First-principles data

Within hybrid DFT (HSE06), ordered Mg0.2Cd0.4Zn0.4Se (R3m) is found to have a calculated minimum direct band gap of 1.985 eV.